Within RPBE+D3, PbSiCl₆ in #5 ([100] axis strained uniaxially by +2.4%) (remark: doubtful) is found to have a me* of 2.07 m₀.